We ran PBEsol ΔSCF on r2SCAN+rVV10 geometries on an F atom (bonded to Ir of the surface; F-surface Ir 2.00 Å; one of 2 alike) of reacted NF3 (split into NO (with O from the slab, with no bond to the surface) and 3 × F (on Ir)) on Ir(111)-(2×2) with 0.25 ML of O in fcc sites (coverage 0.98 per nm²) (remark: its lab check passed, but had no case like this; other products may be lower) and found that its core-level F 1s binding energy (from the Fermi level, calibrated to one measured line) is 682.52 eV.

We ran LAK on r2SCAN geometries on β-Ga2O3 (C2/m) with Ti on 2.5% of the Ga sites (9.5×10²⁰ cm⁻³) (periodic array of neutral dopants, site beside 6 O, at the undoped r2SCAN lattice, no spin-orbit coupling) (remark: not checked against measurements; dopant states pin the Fermi level, so the carrier count is an estimate) and found that its band velocity relative to the undoped band's (corrected for the array's band folding, conduction band, at the level that one electron per dopant would reach) is 0.98, its spectral weight kept by the unfolded band (conduction band, at the level that one electron per dopant would reach) is 97 %, its share of the band on Ti (conduction band, at the level that one electron per dopant would reach) is 1.2 % and its share of the band on the replaced atom before doping (conduction band, at the level that one electron per dopant would reach) is 1.3 %.

We ran HSE06 on r2SCAN geometries on a Ga atom (bonded to 4 O at 1.81 to 1.90 Å) in amorphous Ga-Zn oxide (Ga:Zn = 1:1) (defect-free, quenched sample 2) (remark: such values missed their lab check; a learned potential made the glass) and found that its quadrupole coupling C_Q of ⁷¹Ga is 25.4 MHz.

We ran rev-vdW-DF2//r2SCAN+rVV10 on the reaction [C4H9O3P]H* + HfCl4 → [C4H9O3P]HfCl3* + HCl at a full inhibitor layer of butylphosphonic acid (bound by BuPO3H2 + OH* → PC4H10O3* + H2O; 3.4 per nm²), less one molecule per cell, on amorphous SiO₂ surface with an OH density of 4.1 nm⁻² (1.45 nm² cell) (remark: not checked against measurements; one patch of a glass that a learned potential made; the separated products may be too high; the slab has a lower form) and found that its reaction energy (from the separated reactants to the separated products) is -0.90 eV.

We ran rev-vdW-DF2//r2SCAN+rVV10 on the reaction C2H5S2* + H* → ethanedithiol at a full inhibitor layer of 1,2-ethanedithiol (bound by ethanedithiol + OH* → C2H5S2* + H2O; 2.7 per nm²) on amorphous Al₂O₃ surface with an OH density of 7.2 nm⁻² (1.11 nm² cell) (remark: r2SCAN+rVV10 missed its lab check on layers' densities and losses; one patch of a glass that a learned potential made; the reference surface relaxed to a lower form; the slab has a lower form) and found that its activation barrier is 0.27 eV, its reaction energy (to the adsorbed products) is -0.03 eV, its reaction energy (to the separated products) is 1.01 eV and its desorption energy of the gaseous product is 1.04 eV.

When the gas-phase ion-pair formation e⁻ + SiMe2I → SiMeI⁺ + CH3⁻ + e⁻ is calculated with r2SCAN-D4//ωB97X-D3(BJ) (remark: not checked against measurements), the thermochemical threshold energy at 0 K is 10.64 eV.

We ran r2SCAN+rVV10 on an unsupported (011) nanosheet comprising 8 cationic layers of orthorhombic Pca21-Hf₀.₅Zr₀.₅O₂ (polar axis c, Hf and Zr in alternate planes, with 1 HF taken up on each face per 37 Å² cell) (remark: not checked against measurements; it may have no barrier to the lower form; only metastable) and found that its mean cation Bader charge in cation layer 7 (counted from the polarization's positive face) is 2.66 e and its mean cation Bader charge in cation layer 8 (counted from the polarization's positive face) is 2.67 e.

When an O atom (bonded to 1 Ga and 3 Zn; 3.10 Å from the defect) at an O vacancy (charge +2; the missing O was bonded to 1 In and 2 Zn; nearest metals In at 2.3 Å, Zn at 2.6 Å, Zn at 2.9 Å, Zn at 2.9 Å and Zn at 3.1 Å) in amorphous phase of In-Ga-Zn-O with 1:3:6 cation stoichiometry is calculated with DFT-r2SCAN (remark: such values missed their lab check; a learned potential made the glass), the quadrupole coupling C_Q of ¹⁷O is 0.59 MHz and the field-gradient asymmetry η is 0.58.

We ran PBEsol on r2SCAN geometries on slip by 1/2[11̄0] on the (110) plane in BP (boron phosphide) (space group F4̄3m) (remark: not checked against measurements) and found that its unstable stacking fault energy (relaxed only along the normal) is 4681 mJ/m².

When a hydrogen interstitial in Pt (platinum) (space group Fm3̄m) (another low site, H next to 3 Pt, 1.71 Å from the nearest ideal Pt site) is calculated with DFT-r2SCAN (remark: not checked against measurements; run without spin, though r2SCAN would give the crystal moments), the relative energy (above r2SCAN's most stable site, which has H next to 4 Pt; without zero-point energy) is 0.09 eV.

We ran PBEsol on HSE06 geometries on the vacancy-carbon pair (V_O–C_O) in β-gallium oxide (charge +1, spin 1/2, on the O site with 3 Ga at a mean 1.91 Å and the O site with 4 Ga at a mean 2.01 Å, about Cs symmetry, nucleus: O with 4 Ga at 1.87 to 2.18 Å, 2.83 Å from the atom with the most spin, mean of 2 alike) (remark: this charge is never the stable one) and found that its isotropic ¹⁷O hyperfine coupling a is -8.03 MHz, its axial ¹⁷O hyperfine coupling b (A∥ = a + 2b) is -3.20 MHz and its net spin on the atom (in its Voronoi cell) is 0.020 electrons.

We ran DFT-PBEsol on the band of the N-H stretch of NH bonded to two Si (one mode per cell) at the reacting site before the step N-HfCl3* + NH3 → N-HfCl2(NH2)* + HCl (earlier: HfCl4 binds at N-H and loses Cl as HCl) on β-Si₃N₄(0001) with 6.0 NH₂/nm² and 6.0 NH/nm² (1.5 nm² cell) (remark: not checked against measurements; rough, from few k-points) and found that its infrared intensity (per cell, summed over both in-plane directions) is 82 km/mol.

When boron-doped wurtzite AlN (16.7% of cation sites) (stress-free, one quasi-random Al40B8N48 cell) is calculated with DFT (LDA), the longitudinal sound speed along c at open circuit is 11.17 km/s.

When the gas-phase electron-impact dissociative ionization CF₃SO₃H + e⁻ → OH⁺ + CF₃SO₂ + 2e⁻ (parent molecule: trifluoromethanesulfonic acid) is calculated with r2SCAN-D4//ωB97X-D3(BJ) (remark: not checked against measurements), the thermochemical threshold energy at 0 K is 16.50 eV.

We ran ωB97M-V/SMD//B3LYP-D4 on the fourth transition state in the aqueous cleavage of the Si-O bond of SiF3-OGe(OH)3 (a cluster model of SiGe's oxide) by H3PO4 (3 further explicit waters, etchant at 1 mol/L, associative path; at this point: H transfer) and found that its Si-O Wiberg bond order (bond to the leaving group) is 0.36, its intrinsic atomic orbital charge on the central Si is 1.96 e and its intrinsic atomic orbital charge on the leaving O is -0.77 e.

When N_O in amorphous In-Ga oxide (In:Ga = 1:2) (charge -1, as a nitride ion, with N bonded to Ga at 1.80 Å, Ga at 1.84 Å, In at 2.02 Å) is calculated with DFT-r2SCAN (remark: a learned potential made the glass), the highest harmonic wavenumber of the defect's atoms, with the host held is 867 cm-1 and the Bader charge of that N is -1.60 e.

We ran DFT-HSE06 on an N vacancy near the interface of Si2N2O on Si(001) (0.7 Å into the amorphous Si2N2O from interface 2, at a site bonded to 3 Si) (remark: one site in one model; one charge is only metastable; the defect moves or rebonds away from this site; this method missed its lab check) and found that its transition level above valence band of amorphous Si2N2O (+1/-1) is 2.91 eV and its transition level below conduction band of amorphous Si2N2O (+1/-1) is 2.10 eV.

When the dissociation step SiCl₂N(CH₃)₂(a) → N(CH₃)₂(a) + SiCl₂(a) on the Si-terminated (101̄1) slab of hexagonal MoSi₂ is calculated with rev-vdW-DF2 (remark: this method missed its lab check; no saddle was found on the path), the energy of the proposed path's top above the adsorbed reactant is 0.48 eV.

We ran scalar-relativistic Hartree-Fock on a neutral Bi atom interacting with a second neutral Bi atom in vacuum (lowest electronic state found, relative to the separate atoms) (remark: not checked against measurements) and found that its interaction energy (1 Å apart) is 477.8 eV and its interaction energy (1.1 Å apart) is 307.3 eV.

When a niobium dopant on a tin site in romarchite (tin monoxide) (with the pure elements as reservoirs) is calculated with rev-vdW-DF2 with HSE06 band edges (remark: an unsure finite-size correction; not checked against measurements), the formation energy with Fermi level in mid gap is 0.14 eV and the most stable charge with Fermi level in mid gap is 1 e.

When tetragonal (P42/nmc) ZrO2 with Sn on 3.12% of the cation sites (stress-free, one quasi-random Zr31SnO64 cell) is calculated with DFT-PBEsol (remark: not checked against measurements), the mean optical permittivity is 5.57.

When a Ga atom (bonded to 5 O; to 4 O without the defect; 3.30 Å from the defect) at an O vacancy holding one H (charge -1; as H on metal; the missing O was bonded to 3 Ga; nearest metals Ga at 1.8 Å, Ga at 1.9 Å, Ga at 2.2 Å, Ga at 3.3 Å and Ga at 3.9 Å) in amorphous indium-gallium oxide (1:5 In:Ga) is calculated with HSE06 on r2SCAN geometries (remark: such values missed their lab check; a learned potential made the glass; metals trap two of the electrons, and in HSE06 such forms are almost never as stable as charge +1), the quadrupole coupling C_Q of ⁷¹Ga is -28.4 MHz.

We ran r2SCAN on r2SCAN+rVV10 geometries on an I atom (bonded to Hf, and to Mo of the surface) of intact adsorbed HfI4 on bare Mo(110) surface (coverage 0.89 per nm²) (remark: partly dissociated, with a bond stretched by over 18%) and found that its Bader charge of I (ground state) is -0.56 e, its Bader charge of I (with the core hole, counting its charge) is -0.08 e and its adsorbate's gain of Bader electrons with the core hole (which overstates the charge transfer) is 0.73.

When intact adsorbed EtSH on NiSi(010) (clean surface, Pnma indexing, b = shortest axis) (coverage 0.89 per nm²) is calculated with r2SCAN on r2SCAN+rVV10 geometries (remark: the thin slab distorts; the surface is metastable, as it has a lower form; at best metastable, as a reacted form is lower), the work function with the adsorbate is 3.88 eV.

When slip by 1/3[11̄00] on the (0001) plane in GaN (gallium nitride) (space group P6₃mc) (in the glide set, under 2% tensile biaxial strain in the plane) is calculated with HSE06 on r2SCAN geometries (remark: not checked against measurements), the unstable stacking fault energy (relaxed only along the normal) is 1735 mJ/m² and the fault energy after the whole slip (relaxed only along the normal) is 84.8 mJ/m².

When N on O's site in HfO2 (space group Pca21) (in its lowest form at each charge) is calculated with DFT-HSE06 (remark: the supercell may bias an open shell's anisotropy; its two charges lie on unlike sites or axes; not checked against measurements), the transition level above the valence band top at a hydrostatic volume change of -1.5% (0/-1) is 1.953 eV, the transition level above the valence band top at a hydrostatic volume change of +1.5% (0/-1) is 1.919 eV, the transition level above the valence band top at -2% biaxial strain in the (001) plane (0/-1) is 1.941 eV, the transition level above the valence band top at +2% biaxial strain in the (001) plane (0/-1) is 1.925 eV, the transition level above the valence band top at -1% strain under uniaxial stress along [100] (0/-1) is 1.917 eV and the transition level above the valence band top at +1% strain under uniaxial stress along [100] (0/-1) is 1.951 eV.

When the third transition state in the aqueous cleavage of the Si-N bond of Si(NH2)F2-NHSiH3 (a cluster model of silicon nitride) by OH⁻ (3 further explicit waters, etchant at 1 mol/L, associative path; at this point: Si-N breaks and H transfer) is calculated with ωB97M-V/SMD//B3LYP-D4, the Si-N Wiberg bond order (bond to the leaving group) is 0.31, the intrinsic atomic orbital charge on the central Si is 1.86 e and the intrinsic atomic orbital charge on the leaving N is -0.96 e.

We ran r2SCAN with semicore states on an O atom (bonded to 1 In and 2 Ga at 1.84 to 2.18 Å) in amorphous phase of In-Ga-Zn-O with 2:2:1 cation stoichiometry (defect-free, quenched sample 8) (remark: such values missed their lab check; a learned potential made the glass) and found that its quadrupole coupling C_Q of ¹⁷O is 5.34 MHz.

When the gas-phase dissociative ionization e⁻ + MoCpCl2 → MoCpCl + Cl⁺ + 2 e⁻ is calculated with B2GP-PLYP-D3(BJ)//ωB97X-D3(BJ) (remark: not checked against measurements), the thermochemical threshold energy at 0 K is 16.67 eV.

When the reaction butanal → butanal* (bound by its C and its O) on amorphous WO3 with 4.1 OH per nm² (a model of tungsten's native oxide) (1.46 nm² cell) is calculated with optB88-vdW//r2SCAN+rVV10 (remark: r2SCAN+rVV10 missed its lab check on barriers; a higher saddle may lie on the way; an unconfirmed saddle; one patch of a glass that a learned potential made), the activation barrier (from the adsorbed state) is 1.04 eV and the transition-state energy (relative to the separated reactants) is -0.14 eV.

When a Zn atom (bonded to 4 O at 1.89 to 2.01 Å) in amorphous phase of In-Ga-Zn-O with 1:1:4 cation stoichiometry (defect-free, quenched sample 1) is calculated with LAK on r2SCAN geometries (remark: such values missed their lab check; a learned potential made the glass), the quadrupole coupling C_Q of ⁶⁷Zn is 12.8 MHz.

When (111) cleavage through a layer of substitutional Re on Cu sites in Cu (copper) (space group Fm3̄m) (4.52 Re per nm² or 1 per 4 primitive cells of the plane, neutral cell, cut between atomic planes 2.06 Å apart) is calculated with DFT-r2SCAN, the rigid separation energy (at a rigid opening of 0.25 Å) is 0.324 J/m², the rigid separation energy (at a rigid opening of 0.45 Å) is 0.797 J/m², the rigid separation energy (at a rigid opening of 0.65 Å) is 1.291 J/m², the rigid separation energy (at a rigid opening of 0.9 Å) is 1.838 J/m², the rigid separation energy (at a rigid opening of 1.4 Å) is 2.601 J/m² and the rigid separation energy (at a rigid opening of 2.2 Å) is 3.166 J/m².